Relaxed structures from a DFT study of BF3 adsorbed on bare rutile SnO2(110)

They can include metastable forms and reference structures, such as a clean host or a free molecule. Learned potentials proposed many of the starting structures, and made any amorphous part.

A slab (BF3O96Sn48), relaxed in r2SCAN+rVV10 with the first 72 atoms held:
148
Lattice="11.7086 0 0 4.0184 10.9974 0 0 0 30" pbc="T T F"
O 7.163 0.916 5
O 9.784 2.749 5
O 12.405 4.582 5
O 3.318 6.415 5
O 5.939 8.248 5
O 8.56 10.081 5
Sn 5.852 0 6.164
Sn 8.473 1.833 6.164
Sn 11.095 3.666 6.164
Sn 13.716 5.498 6.164
Sn 4.628 7.331 6.164
Sn 7.25 9.164 6.164
O 9.682 0.104 6.285
O 4.644 1.728 6.286
O 12.303 1.937 6.285
O 7.265 3.561 6.286
O 3.216 3.77 6.285
O 9.886 5.394 6.286
O 5.837 5.603 6.285
O 12.507 7.226 6.286
O 8.458 7.436 6.285
O 3.42 9.059 6.286
O 11.079 9.269 6.285
O 6.041 10.892 6.286
Sn 11.706 0 6.57
Sn 2.619 1.833 6.57
Sn 5.24 3.666 6.57
Sn 7.861 5.498 6.57
Sn 10.482 7.331 6.57
Sn 13.104 9.164 6.57
O 7.163 0.916 7.616
O 9.784 2.749 7.616
O 12.405 4.582 7.616
O 3.318 6.415 7.616
O 5.939 8.248 7.616
O 8.56 10.08 7.616
O 11.706 0 8.556
O 2.619 1.833 8.556
O 5.24 3.666 8.556
O 7.861 5.499 8.556
O 10.482 7.332 8.556
O 13.103 9.165 8.556
Sn 7.163 0.916 9.634
Sn 9.784 2.749 9.634
Sn 12.405 4.582 9.634
Sn 3.317 6.415 9.634
Sn 5.939 8.248 9.634
Sn 8.56 10.081 9.634
O 9.226 0.756 9.745
O 5.099 1.077 9.744
O 11.848 2.589 9.745
O 7.72 2.91 9.744
O 2.76 4.421 9.745
O 10.341 4.743 9.744
O 5.381 6.254 9.745
O 12.962 6.576 9.744
O 8.002 8.087 9.745
O 3.875 8.409 9.744
O 10.623 9.92 9.745
O 6.496 10.242 9.744
Sn 1.308 0.916 9.898
Sn 3.929 2.749 9.898
Sn 6.551 4.582 9.898
Sn 9.172 6.415 9.898
Sn 11.793 8.248 9.898
Sn 14.414 10.081 9.898
O 11.706 0 11.166
O 2.619 1.833 11.166
O 5.24 3.666 11.166
O 7.861 5.498 11.166
O 10.482 7.331 11.166
O 13.104 9.164 11.166
O 7.15 0.934 11.736
O 9.754 2.758 11.722
O 12.406 4.588 11.717
O 3.314 6.419 11.721
O 5.933 8.249 11.717
O 8.561 10.112 11.722
Sn 5.859 0.012 13.029
Sn 8.459 1.83 13.029
Sn 11.089 3.667 12.974
Sn 13.711 5.505 12.99
Sn 4.624 7.338 12.99
Sn 7.25 9.169 12.974
O 9.64 0.16 13.13
O 12.258 1.994 13.099
O 3.178 3.833 13.14
O 9.928 5.344 13.149
O 5.791 5.66 13.14
O 8.42 7.498 13.099
O 11.041 9.327 13.13
O 6.073 10.836 13.149
O 4.676 1.689 13.186
Sn 2.605 1.836 13.227
O 7.29 3.517 13.186
Sn 7.863 5.513 13.227
O 12.544 7.174 13.151
Sn 10.478 7.342 13.25
O 3.457 9.007 13.151
Sn 11.698 0.007 13.25
Sn 5.232 3.677 13.251
Sn 13.098 9.172 13.253
O 9.821 2.737 14.316
O 12.419 4.568 14.332
O 3.323 6.408 14.334
O 5.947 8.23 14.332
O 8.559 10.042 14.316
O 7.174 0.9 14.385
O 2.527 1.88 15.233
O 7.848 5.601 15.233
O 11.678 0.028 15.269
O 5.182 3.748 15.311
O 10.466 7.368 15.268
O 13.097 9.174 15.272
Sn 9.787 2.761 16.3
Sn 12.414 4.579 16.318
Sn 3.302 6.438 16.315
Sn 5.939 8.239 16.318
Sn 8.547 10.082 16.3
O 5.055 1.039 16.36
Sn 7.129 0.964 16.438
O 7.771 2.938 16.361
O 9.18 0.852 16.63
Sn 3.875 2.706 16.611
O 11.807 2.657 16.637
Sn 6.61 4.619 16.611
O 10.382 4.706 16.557
O 12.992 6.519 16.581
O 7.952 8.15 16.637
O 3.919 8.361 16.581
O 10.549 9.997 16.63
O 6.517 10.19 16.557
Sn 1.281 0.908 16.723
O 2.753 4.484 16.662
O 5.324 6.282 16.662
Sn 9.189 6.438 16.722
Sn 11.776 8.279 16.722
Sn 14.391 10.107 16.722
O 2.623 1.831 17.85
O 5.392 3.449 17.86
O 7.861 5.495 17.85
O 10.503 7.324 17.892
O 13.113 9.151 17.884
O 4.016 10.976 17.892
F 6.807 1.425 18.393
B 5.89 2.739 19.02
F 4.948 2.077 19.695
F 6.837 3.398 19.691

A slab (BF3O96Sn48), relaxed in r2SCAN+rVV10 with the first 72 atoms held:
148
Lattice="11.7086 0 0 4.0184 10.9974 0 0 0 30" pbc="T T F"
O 7.163 0.916 5
O 9.784 2.749 5
O 12.405 4.582 5
O 3.318 6.415 5
O 5.939 8.248 5
O 8.56 10.081 5
Sn 5.852 0 6.164
Sn 8.473 1.833 6.164
Sn 11.095 3.666 6.164
Sn 13.716 5.498 6.164
Sn 4.628 7.331 6.164
Sn 7.25 9.164 6.164
O 9.682 0.104 6.285
O 4.644 1.728 6.286
O 12.303 1.937 6.285
O 7.265 3.561 6.286
O 3.216 3.77 6.285
O 9.886 5.394 6.286
O 5.837 5.603 6.285
O 12.507 7.226 6.286
O 8.458 7.436 6.285
O 3.42 9.059 6.286
O 11.079 9.269 6.285
O 6.041 10.892 6.286
Sn 11.706 0 6.57
Sn 2.619 1.833 6.57
Sn 5.24 3.666 6.57
Sn 7.861 5.498 6.57
Sn 10.482 7.331 6.57
Sn 13.104 9.164 6.57
O 7.163 0.916 7.616
O 9.784 2.749 7.616
O 12.405 4.582 7.616
O 3.318 6.415 7.616
O 5.939 8.248 7.616
O 8.56 10.08 7.616
O 11.706 0 8.556
O 2.619 1.833 8.556
O 5.24 3.666 8.556
O 7.861 5.499 8.556
O 10.482 7.332 8.556
O 13.103 9.165 8.556
Sn 7.163 0.916 9.634
Sn 9.784 2.749 9.634
Sn 12.405 4.582 9.634
Sn 3.317 6.415 9.634
Sn 5.939 8.248 9.634
Sn 8.56 10.081 9.634
O 9.226 0.756 9.745
O 5.099 1.077 9.744
O 11.848 2.589 9.745
O 7.72 2.91 9.744
O 2.76 4.421 9.745
O 10.341 4.743 9.744
O 5.381 6.254 9.745
O 12.962 6.576 9.744
O 8.002 8.087 9.745
O 3.875 8.409 9.744
O 10.623 9.92 9.745
O 6.496 10.242 9.744
Sn 1.308 0.916 9.898
Sn 3.929 2.749 9.898
Sn 6.551 4.582 9.898
Sn 9.172 6.415 9.898
Sn 11.793 8.248 9.898
Sn 14.414 10.081 9.898
O 11.706 0 11.166
O 2.619 1.833 11.166
O 5.24 3.666 11.166
O 7.861 5.498 11.166
O 10.482 7.331 11.166
O 13.104 9.164 11.166
O 7.157 0.917 11.716
O 9.816 2.747 11.723
O 12.416 4.567 11.742
O 3.308 6.384 11.724
O 5.939 8.253 11.716
O 8.558 10.084 11.72
Sn 8.48 1.835 12.97
Sn 11.11 3.674 13.043
Sn 13.703 5.487 13.043
Sn 4.624 7.326 12.97
Sn 7.251 9.159 12.988
Sn 9.874 10.994 12.988
O 9.639 0.155 13.136
O 7.31 3.506 13.104
O 9.925 5.341 13.139
O 5.803 5.661 13.136
O 12.543 7.172 13.139
O 8.418 7.492 13.142
O 3.455 8.998 13.104
O 11.04 9.325 13.142
O 4.678 1.668 13.152
O 12.278 1.981 13.188
Sn 5.254 3.666 13.223
O 3.183 3.809 13.188
Sn 7.867 5.495 13.249
Sn 13.104 9.158 13.25
O 6.085 10.84 13.152
Sn 15.719 10.984 13.223
Sn 2.623 1.826 13.251
Sn 10.485 7.327 13.252
O 7.152 0.928 14.328
O 9.752 2.747 14.316
O 3.33 6.444 14.316
O 5.931 8.262 14.329
O 8.556 10.086 14.331
O 12.398 4.592 14.403
O 5.332 3.634 15.228
O 4.014 10.9 15.228
O 2.664 1.768 15.324
O 7.867 5.493 15.267
O 10.472 7.347 15.268
O 13.107 9.157 15.267
Sn 7.157 0.92 16.314
Sn 9.784 2.735 16.3
Sn 3.331 6.41 16.3
Sn 5.937 8.255 16.315
Sn 8.575 10.059 16.31
O 11.8 2.561 16.398
O 2.802 4.456 16.398
Sn 12.421 4.558 16.482
O 9.185 0.795 16.574
Sn 1.237 0.873 16.592
O 5.105 1.019 16.642
Sn 3.994 2.801 16.592
O 7.759 2.843 16.624
O 10.357 4.652 16.567
O 5.358 6.306 16.574
O 13.042 6.529 16.568
O 7.955 8.14 16.595
O 3.924 8.349 16.625
O 10.59 9.982 16.595
O 6.549 10.216 16.642
Sn 6.581 4.593 16.725
Sn 9.192 6.391 16.716
Sn 11.809 8.221 16.716
Sn 14.393 10.056 16.725
O 5.243 3.653 17.85
O 2.526 1.965 17.896
O 7.862 5.521 17.895
O 10.481 7.333 17.876
O 13.082 9.171 17.896
O 4.027 10.991 17.85
F 12.63 4.26 18.398
B 2.166 2.482 19.135
F 1.133 1.967 19.762
F 3.002 3.283 19.756

A slab (BF3O96Sn48), relaxed in r2SCAN+rVV10 with the first 72 atoms held:
148
Lattice="11.7086 0 0 4.0184 10.9974 0 0 0 30" pbc="T T F"
O 7.163 0.916 5
O 9.784 2.749 5
O 12.405 4.582 5
O 3.318 6.415 5
O 5.939 8.248 5
O 8.56 10.081 5
Sn 5.852 0 6.164
Sn 8.473 1.833 6.164
Sn 11.095 3.666 6.164
Sn 13.716 5.498 6.164
Sn 4.628 7.331 6.164
Sn 7.25 9.164 6.164
O 9.682 0.104 6.285
O 4.644 1.728 6.286
O 12.303 1.937 6.285
O 7.265 3.561 6.286
O 3.216 3.77 6.285
O 9.886 5.394 6.286
O 5.837 5.603 6.285
O 12.507 7.226 6.286
O 8.458 7.436 6.285
O 3.42 9.059 6.286
O 11.079 9.269 6.285
O 6.041 10.892 6.286
Sn 11.706 0 6.57
Sn 2.619 1.833 6.57
Sn 5.24 3.666 6.57
Sn 7.861 5.498 6.57
Sn 10.482 7.331 6.57
Sn 13.104 9.164 6.57
O 7.163 0.916 7.616
O 9.784 2.749 7.616
O 12.405 4.582 7.616
O 3.318 6.415 7.616
O 5.939 8.248 7.616
O 8.56 10.08 7.616
O 11.706 0 8.556
O 2.619 1.833 8.556
O 5.24 3.666 8.556
O 7.861 5.499 8.556
O 10.482 7.332 8.556
O 13.103 9.165 8.556
Sn 7.163 0.916 9.634
Sn 9.784 2.749 9.634
Sn 12.405 4.582 9.634
Sn 3.317 6.415 9.634
Sn 5.939 8.248 9.634
Sn 8.56 10.081 9.634
O 9.226 0.756 9.745
O 5.099 1.077 9.744
O 11.848 2.589 9.745
O 7.72 2.91 9.744
O 2.76 4.421 9.745
O 10.341 4.743 9.744
O 5.381 6.254 9.745
O 12.962 6.576 9.744
O 8.002 8.087 9.745
O 3.875 8.409 9.744
O 10.623 9.92 9.745
O 6.496 10.242 9.744
Sn 1.308 0.916 9.898
Sn 3.929 2.749 9.898
Sn 6.551 4.582 9.898
Sn 9.172 6.415 9.898
Sn 11.793 8.248 9.898
Sn 14.414 10.081 9.898
O 11.706 0 11.166
O 2.619 1.833 11.166
O 5.24 3.666 11.166
O 7.861 5.498 11.166
O 10.482 7.331 11.166
O 13.104 9.164 11.166
O 7.157 0.918 11.717
O 9.785 2.781 11.722
O 12.392 4.601 11.737
O 3.287 6.425 11.722
O 5.939 8.254 11.717
O 8.557 10.085 11.721
Sn 5.847 0.007 12.99
Sn 8.474 1.839 12.973
Sn 11.102 3.679 13.031
Sn 13.701 5.496 13.031
Sn 4.622 7.333 12.973
Sn 7.244 9.171 12.99
O 9.643 0.167 13.099
O 12.264 1.996 13.13
O 7.296 3.506 13.149
O 3.173 3.827 13.13
O 5.791 5.661 13.099
O 8.42 7.499 13.14
O 3.461 9.011 13.148
O 11.032 9.326 13.14
Sn 11.702 0.011 13.25
O 4.68 1.676 13.151
Sn 5.231 3.674 13.25
O 9.918 5.356 13.187
Sn 7.846 5.503 13.227
O 12.531 7.184 13.187
Sn 13.105 9.18 13.227
O 6.077 10.84 13.151
Sn 2.613 1.842 13.253
Sn 10.474 7.343 13.251
O 7.17 0.899 14.331
O 9.781 2.711 14.316
O 3.354 6.405 14.316
O 5.952 8.235 14.331
O 8.564 10.074 14.334
O 12.415 4.567 14.387
O 7.767 5.547 15.232
O 13.09 9.27 15.232
O 11.689 0.036 15.268
O 2.613 1.842 15.271
O 5.212 3.694 15.268
O 10.424 7.415 15.312
Sn 7.161 0.909 16.318
Sn 9.77 2.753 16.299
Sn 3.319 6.43 16.299
Sn 5.946 8.247 16.318
Sn 8.543 10.105 16.315
Sn 12.371 4.631 16.443
O 10.295 4.707 16.361
O 13.012 6.607 16.362
O 9.174 0.82 16.636
O 5.141 1.031 16.582
O 11.771 2.665 16.625
O 7.739 2.861 16.557
O 2.715 4.52 16.625
O 5.339 6.325 16.637
Sn 9.115 6.373 16.61
Sn 11.852 8.287 16.61
O 3.915 8.373 16.558
O 6.525 10.186 16.582
Sn 1.29 0.95 16.721
Sn 3.904 2.778 16.721
Sn 6.522 4.575 16.723
O 7.994 8.152 16.661
O 10.566 9.95 16.661
Sn 14.431 10.106 16.723
O 2.626 1.823 17.883
O 5.239 3.646 17.893
O 7.863 5.5 17.851
O 10.629 7.122 17.864
O 13.101 9.164 17.851
O 4.035 10.992 17.893
F 12.055 5.079 18.391
B 11.116 6.428 19.029
F 10.185 5.753 19.701
F 12.074 7.071 19.696

A slab (BF3O96Sn48), relaxed in r2SCAN+rVV10 with the first 72 atoms held:
148
Lattice="11.7086 0 0 4.0184 10.9974 0 0 0 30" pbc="T T F"
O 7.163 0.916 5
O 9.784 2.749 5
O 12.405 4.582 5
O 3.318 6.415 5
O 5.939 8.248 5
O 8.56 10.081 5
Sn 5.852 0 6.164
Sn 8.473 1.833 6.164
Sn 11.095 3.666 6.164
Sn 13.716 5.498 6.164
Sn 4.628 7.331 6.164
Sn 7.25 9.164 6.164
O 9.682 0.104 6.285
O 4.644 1.728 6.286
O 12.303 1.937 6.285
O 7.265 3.561 6.286
O 3.216 3.77 6.285
O 9.886 5.394 6.286
O 5.837 5.603 6.285
O 12.507 7.226 6.286
O 8.458 7.436 6.285
O 3.42 9.059 6.286
O 11.079 9.269 6.285
O 6.041 10.892 6.286
Sn 11.706 0 6.57
Sn 2.619 1.833 6.57
Sn 5.24 3.666 6.57
Sn 7.861 5.498 6.57
Sn 10.482 7.331 6.57
Sn 13.104 9.164 6.57
O 7.163 0.916 7.616
O 9.784 2.749 7.616
O 12.405 4.582 7.616
O 3.318 6.415 7.616
O 5.939 8.248 7.616
O 8.56 10.08 7.616
O 11.706 0 8.556
O 2.619 1.833 8.556
O 5.24 3.666 8.556
O 7.861 5.499 8.556
O 10.482 7.332 8.556
O 13.103 9.165 8.556
Sn 7.163 0.916 9.634
Sn 9.784 2.749 9.634
Sn 12.405 4.582 9.634
Sn 3.317 6.415 9.634
Sn 5.939 8.248 9.634
Sn 8.56 10.081 9.634
O 9.226 0.756 9.745
O 5.099 1.077 9.744
O 11.848 2.589 9.745
O 7.72 2.91 9.744
O 2.76 4.421 9.745
O 10.341 4.743 9.744
O 5.381 6.254 9.745
O 12.962 6.576 9.744
O 8.002 8.087 9.745
O 3.875 8.409 9.744
O 10.623 9.92 9.745
O 6.496 10.242 9.744
Sn 1.308 0.916 9.898
Sn 3.929 2.749 9.898
Sn 6.551 4.582 9.898
Sn 9.172 6.415 9.898
Sn 11.793 8.248 9.898
Sn 14.414 10.081 9.898
O 11.706 0 11.166
O 2.619 1.833 11.166
O 5.24 3.666 11.166
O 7.861 5.498 11.166
O 10.482 7.331 11.166
O 13.104 9.164 11.166
O 7.16 0.919 11.721
O 9.779 2.75 11.717
O 12.407 4.613 11.722
O 3.305 6.432 11.736
O 5.909 8.257 11.722
O 8.561 10.086 11.717
Sn 5.847 0.006 12.99
Sn 8.469 1.839 12.99
Sn 11.095 3.671 12.974
Sn 2.014 5.511 13.03
Sn 4.614 7.328 13.03
Sn 7.244 9.165 12.973
O 9.636 0.161 13.141
O 12.265 1.999 13.1
O 3.177 3.828 13.131
O 9.918 5.337 13.148
O 5.795 5.659 13.131
O 8.413 7.493 13.1
O 11.041 9.331 13.14
O 6.082 10.843 13.147
Sn 11.708 0.014 13.227
O 4.68 1.675 13.15
Sn 2.615 1.843 13.25
O 7.302 3.508 13.15
Sn 7.852 5.505 13.25
O 12.54 7.188 13.185
Sn 10.468 7.334 13.227
O 3.445 9.016 13.185
Sn 5.234 3.673 13.253
Sn 13.096 9.175 13.251
O 7.167 0.909 14.334
O 9.791 2.732 14.332
O 12.402 4.544 14.316
O 5.975 8.237 14.316
O 8.573 10.067 14.331
O 3.328 6.399 14.385
O 11.694 0.102 15.233
O 10.39 7.377 15.233
O 2.603 1.867 15.268
O 5.234 3.673 15.271
O 7.834 5.524 15.268
O 13.046 9.245 15.311
Sn 7.146 0.939 16.315
Sn 9.783 2.74 16.318
Sn 12.392 4.583 16.3
Sn 5.941 8.26 16.299
Sn 8.568 10.078 16.318
Sn 3.284 6.462 16.44
O 12.917 6.537 16.363
O 3.925 8.437 16.361
O 5.128 1.019 16.583
O 11.796 2.65 16.635
O 7.763 2.862 16.583
O 2.685 4.497 16.627
O 10.362 4.691 16.559
O 5.335 6.35 16.627
O 7.961 8.156 16.634
Sn 11.737 8.204 16.611
Sn 14.473 10.117 16.611
O 6.537 10.204 16.559
O 9.169 0.783 16.66
Sn 1.325 0.939 16.723
Sn 3.912 2.78 16.721
Sn 6.526 4.608 16.721
Sn 9.144 6.406 16.722
O 10.617 9.983 16.66
O 2.637 1.826 17.893
O 5.248 3.654 17.883
O 7.86 5.478 17.892
O 10.484 7.332 17.85
O 13.254 8.949 17.862
O 15.723 10.994 17.851
F 2.967 6.92 18.392
B 13.748 8.244 19.023
F 12.81 7.576 19.696
F 14.697 8.898 19.695
